{"compound": "bare Rh(111) surface", "system": "ordered monolayer of the phosphonic acid C10H6F17O3P (R-PO(OH)2 → RPO3H* + ½ H2, R = 1H,1H,2H,2H-perfluorodecyl), 1-molecule cell, 2.3 molecules/nm²", "method": "BEEF-vdW on rev-vdW-DF2 geometries", "remark": "not checked against measurements", "reaction energy per molecule (from the uncoated surface and the gas, negative if favourable) [eV]": -1.41, "work function of the uncoated surface [eV]": 5.36}
{"compound": "the aqueous cleavage of the Si-O bond of Si(OSiH3)(CH3)2-OSiH3 (a cluster model of a low-k organosilicate) by F⁻", "system": "3 further explicit waters, etchant at 1 mol/L, associative path", "method": "r2SCAN-D4/SMD//B3LYP-D4", "remark": "this method missed its lab check; no saddle was found, so a constrained structure stands in for it; in ωB97M-V/SMD it lies below a neighboring minimum, so is no barrier from that side", "Gibbs energy of the first transition state relative to the separated reactants (Si-F forms, 25 °C) [kJ/mol]": 58.9}
{"compound": "interstitial Cl in amorphous In-Ga-Zn oxide (In:Ga:Zn = 1:2:1)", "method": "DD-PBE0", "remark": "a learned potential made the glass; not checked against measurements; a lower hop is often missed; one hop doesn't show how mobile it is", "standard deviation over sites of the lowest single-hop barrier (charge -1, Cl moves to another place) [eV]": 0.95}
{"compound": "HfF4(100)", "system": "ligand transfer F* + AlCl3 → Cl* + AlFCl2, which hands Cl to a top Hf atom (originally bonded to 6 F), surface unit cell of 1.52 nm²", "method": "r2SCAN+rVV10", "zero-point correction to the activation barrier (from the adsorbed state) [eV]": 0.00, "zero-point correction to the transition-state energy (relative to the separated reactants) [eV]": 0.04, "zero-point correction to the adsorption energy before reaction [eV]": 0.04, "zero-point correction to the reaction energy (from the separated reactants to the separated products) [eV]": 0.00}
{"compound": "Fe(C6H5O7)(OH)(H2O)2²⁻ ion in water solution", "system": "octahedral, quintet, ligand bound by 1 alcohol OH and 2 carboxyl O, protonated at coordinated alcohol O; ligand, in any protonation state: citrate", "method": "B3LYP-D4/C-PCM with 12 explicit outer waters", "mean bond length from Fe to the ligand's carboxyl O [Å]": 2.149, "mean bond length from Fe to the ligand's alcohol OH [Å]": 2.239, "mean bond length from Fe to hydroxide [Å]": 1.995, "mean bond length from Fe to water [Å]": 2.220, "number of hydrogen bonds donated to the outer waters": 5, "number of hydrogen bonds accepted from the outer waters": 13}
{"compound": "dissociation of adsorbed SiH3N(CH3)2 into adsorbed SiH2N(CH3)2 and H on the O-covered, Si-terminated Mo3Si(110) surface (16.3 O nm⁻²)", "system": "1.35 nm² surface supercell", "method": "r2SCAN+rVV10//rev-vdW-DF2", "remark": "the same calculation in rev-vdW-DF2 missed its lab check on clean surfaces' barriers; the surface itself rearranges; the layer rearranges into a lower form than its reference; it may split as it lands; counts from the reactant's rearranged layer; the top may be too high, as its layer is in a higher form than the reactant's; the search may have missed a lower arrangement of the layer; may include a further rebuilding of the surface", "activation barrier from the adsorbed reactant [eV]": 1.37}
{"compound": "unmodified AlN (10-10) surface", "system": "ordered monolayer of the carboxylic acid C13H10O2 (R-COOH → RCOO* + H*, R = biphenyl-4-yl, H* on a surface anion), 1-molecule cell, 3.24 molecules/nm²", "method": "optB88-vdW on rev-vdW-DF2 geometries", "remark": "this kind of calculation missed its lab check; such changes were mostly too negative", "change in work function on coating (the step in the vacuum level, with no band bending) [eV]": -1.83}
{"compound": "the reaction Ti(N(CH3)2)3(Cp)* → Ti(CH3NCH2)(N(CH3)2)2(Cp)* + H* on Si-terminated C54-TiSi2(111) precovered with 4.4 I per nm²", "system": "1.82 nm² cell", "method": "harmonic transition-state theory on r2SCAN+rVV10//rev-vdW-DF2", "remark": "the same calculation in rev-vdW-DF2 missed its lab check on clean surfaces' barriers; may be too fast, as any rise to the separated fragments isn't counted", "log10 of the forward rate constant in s⁻¹ (200 °C)": 4.4, "log10 of the forward rate constant in s⁻¹ (300 °C)": 5.6, "log10 of the forward rate constant in s⁻¹ (400 °C)": 6.4, "log10 of the reaction probability per collision from the gas (300 °C, if the layer doesn't block it)": -7.8}
{"compound": "a-InZnO (In:Zn = 1:2)", "system": "O atom (bonded to 2 In and 2 Zn at 1.96 to 2.24 Å), defect-free quenched configuration #4", "method": "HSE06 on r2SCAN geometries", "remark": "such values missed their lab check; a learned potential made the glass", "quadrupole coupling C_Q of ¹⁷O [MHz]": -1.85}
{"compound": "free-standing (101) slab of polar orthorhombic (Pca21) HfO2 with 6 cation layers", "system": "P along [001], double-sided H2O adsorption (3 per face) with 1 H⁺ removed at P+ and re-adsorbed at P−, all per 36 Å² cell", "method": "r2SCAN on r2SCAN+rVV10 geometries", "remark": "not checked against measurements; the bare film is only metastable", "energy change from the bare film (per cell, taking up H2O, negative if favorable) [eV]": -10.132}
{"compound": "three-step thermal ALD of CoSi2 on cobalt/silicon-terminated CoSi2(110) with Co(acac)2, SiH4 and H2 pulsed in that order", "system": "doses: 10 Pa for 2 s then 100 Pa for 10 s then 100 Pa for 10 s, with 5 s purges, acac: acetylacetonate", "method": "a mean-field microkinetic model on rev-vdW-DF2 (worse than guessing on published processes)", "remark": "this model missed its lab check; the model has no sink for the precursor's carbon, so any that stays limits growth; saturation is unsure, as dense layers rebuild the surface; no growth of CoSi2, with solid SiO2 favoured; that may be false, as this functional puts deposition too far uphill", "net Co growth per cycle (400 °C) [atoms/nm²]": 0.00, "net Si growth per cycle (400 °C) [atoms/nm²]": 0.0062}
{"compound": "amorphous In-Ga-Zn oxide (In:Ga:Zn = 1:4:1)", "system": "O atom (neighbours Ga at 1.80 Å (which has 4 O), Ga at 1.83 Å (4 O); 2.56 Å from the defect) at interstitial H (charge -1; as H on metal; nearest metals Ga at 1.7 Å, Zn at 1.9 Å, Ga at 2.5 Å, Ga at 2.6 Å and Ga at 3.2 Å)", "method": "HSE06 ΔSCF on r2SCAN geometries", "remark": "not checked against measurements; a learned potential made the glass; usually not the lowest form at this charge; without the cell's charged background, about 0.2 eV higher per unit of positive charge", "core-level O 1s binding-energy shift (relative to its element's mean in the defect-free film) [eV]": -0.75}
{"compound": "Sc-O bond scission by aqueous HF2⁻ in Sc(OH)2(H2O)-OSi(OH)3 (a model cluster for Sc silicate)", "system": "3 additional explicit H₂O, etchant at 1 mol L⁻¹, path starting with binding of the new group at the metal center", "method": "PBE0-D3(BJ)/SMD//B3LYP-D4", "remark": "this method missed its lab check; includes the metal's uptake of water; the metal may hold too few waters; forms with a further bridge, which can be much lower, were left out", "Gibbs energy of the reactant complex relative to the separated reactants (25 °C) [kJ/mol]": -58.5, "Gibbs energy of the first transition state relative to the separated reactants (Sc-F forms, 25 °C) [kJ/mol]": -29.1, "Gibbs energy of the first intermediate relative to the separated reactants (with the bond whole and a new group other than water on the metal, 25 °C) [kJ/mol]": -83.7, "Gibbs energy of the second transition state relative to the separated reactants (Sc-F forms, 25 °C) [kJ/mol]": -56.9, "Gibbs energy of the second intermediate relative to the separated reactants (with the bond whole and a new group other than water on the metal, 25 °C) [kJ/mol]": -101.9, "Gibbs energy of the third transition state relative to the separated reactants (2 H transfers, 25 °C) [kJ/mol]": -84.8}
{"compound": "amorphous In-Ga-Zn oxide (In:Ga:Zn = 5:1:3)", "system": "H atom (neighbours Zn at 1.66 Å (which has 3 O), In at 2.03 Å (5 O), In at 2.20 Å (5 O); nearest O at 2.76 and 2.79 Å) at an O vacancy holding one H (charge +1; as H on metal; the missing O was bonded to 2 In and 2 Zn; nearest metals Zn at 1.8 Å, In at 2.2 Å, In at 2.2 Å, Zn at 2.9 Å and Zn at 3.5 Å)", "method": "DFT-r2SCAN", "remark": "such values missed their lab check, which had only other elements; a learned potential made the glass", "quadrupole coupling C_Q of ²H [MHz]": 0.051, "field-gradient asymmetry η": 0.66}
{"compound": "CoSi", "space_group": "P2_13", "system": "carbon atoms inserted at random interstitial positions, concentration of 12.0 per 100 lattice sites, magnetic moments initialized parallel, no lattice vibrations, isotropic average", "method": "r2SCAN + Kubo-Greenwood on PBEsol geometries", "remark": "not checked against measurements; unreliable and perhaps mostly an artifact, as the method gives even the perfect crystal a sizable resistivity; the host has few or slow carriers, so it may be off severalfold; the interstitials may not be on their most stable site; another site could change it twofold or more; the lattice partly rebuilt itself on relaxing; a cell changed shape, which a film might not allow; not fully relaxed; this functional tends to overestimate metals' moments", "residual resistivity of one spin channel alone (spin parallel to the starting moments) [μΩ cm]": 690, "residual resistivity of one spin channel alone (spin antiparallel to the starting moments) [μΩ cm]": 830}
{"compound": "a-InGaO (In:Ga = 1:2)", "system": "Ga atom (bonded to 5 O; 3.39 Å from the defect) at an O vacancy (charge 0; the missing O was bonded to 2 In and 1 Ga; nearest metals Ga at 1.5 Å, In at 1.8 Å, In at 2.3 Å, Ga at 3.4 Å and Ga at 3.4 Å)", "method": "LAK on r2SCAN geometries", "remark": "such values missed their lab check; a learned potential made the glass", "quadrupole coupling C_Q of ⁷¹Ga [MHz]": 22.7}
{"compound": "MgAl2O4 spinel", "space_group": "Fd-3m", "system": "P on O's site", "method": "r2SCAN with HSE06 band edges", "remark": "such peaks were too low in GaN; this method missed its lab check on levels", "emission peak if radiative (hole capture at charge -1) [eV]": 2.98}
{"compound": "the reaction Ru(C2H5)Cp(CO)2* → Ru(C2H5)(CO)2* + (Cp)* on Ru(0001) precovered with 7.5 NH per nm²", "system": "1.59 nm² cell", "method": "rev-vdW-DF2", "remark": "the layer has a lower arrangement that the search missed", "zero-point correction to the forward barrier [eV]": -0.17}
{"compound": "a 4-atom Ni cluster on bare RuO2(110)", "system": "unreacted with the surface", "method": "r2SCAN+rVV10", "remark": "this method missed its lab check; the slab's magnetism may be an artefact", "energy of the heaped or upright form less the flat-lying form [eV]": 0.76}
{"compound": "β-Si3N4(0001) with surface densities of 6.0 nm⁻² for NH2 and 6.0 nm⁻² for NH", "system": "band of the rock of NH2 bonded to Hf and Si (mixed with the Si-N stretch of NH2 bonded to Hf and Si; one mode per cell) at the reacting site before the step N-HfCl2(NH2)* + NH3 → N-HfCl(NH2)2* + HCl (earlier: HfCl4 binds at N-H and loses Cl as HCl, then NH3 replaces the grafted group's Cl with NH2, releasing HCl), 1.5 nm² supercell", "method": "DFT-PBEsol", "remark": "such values missed their lab check in r2SCAN+rVV10", "harmonic wavenumber [cm-1]": 816}
{"compound": "Ir(111)-(2×2) with 0.25 ML of O in fcc sites", "system": "Si atom (bonded to 3 H, and to Ir of the surface) of intact adsorbed SiH3, adsorbed at a surface density of 0.98 × 10¹⁴ per cm²", "method": "PBEsol ΔSCF on r2SCAN+rVV10 geometries", "remark": "not checked against measurements; at best metastable, as a reacted form is lower", "core-level Si 2p3/2 binding-energy shift (relative to Si bonded to 4 H in gaseous SiH4, after adding the adsorbate-free surface's work function) [eV]": -2.62}
{"compound": "Si0.5Ge0.5(100)-(2×1), with one H on each dimer atom", "system": "etch step (*Ge)2(*SiH)Ge• + Cl2(g) → (*Ge)2(*SiH)GeCl + Cl(g) (the dangling bond taking Cl from Cl2), 1.22 nm² cell", "method": "RPBE//r2SCAN+rVV10", "remark": "not checked against measurements; one random arrangement of the alloy; other bonds change too", "desorption energy of the gaseous product [eV]": 1.32}
{"compound": "ZnGaInO4", "space_group": "P2/m", "system": "defect pair of Li replacing Zn and N replacing O (LiZn–NO), ordered cation arrangement, at the O site with 2 Ga and 2 Zn nearest neighbours, mean distance 2.03 Å, net magnetization 2 μB in charge state +2 and 1 μB in charge state +1, metastable structure in charge state +1", "method": "HISS", "remark": "one charge is never the lowest (negative U); such values missed their lab check", "vertical emission energy if radiative (electron capture at charge +2) [eV]": 0.58, "vertical photoionization energy (electron release from charge +1) [eV]": 3.90, "vertical emission energy if radiative (hole capture at charge +1) [eV]": 0.15, "vertical photoionization energy (hole release from charge +2) [eV]": 3.46}
{"compound": "wurtzite ZnO", "space_group": "P63mc", "system": "Ag on Zn's site next to a vacancy of Zn, charge -2, spin 1/2, about Cs symmetry, nucleus: Ag with 4 O at 1.97 to 2.39 Å, part of the defect and with the most spin", "method": "DD-PBE0 on HSE06 geometries", "remark": "transition-metal guests' couplings missed their lab check; the orbital term is left out, and may be large", "isotropic ¹⁰⁷Ag hyperfine coupling a [MHz]": -149, "axial ¹⁰⁷Ag hyperfine coupling b (A∥ = a + 2b) [MHz]": -31.3}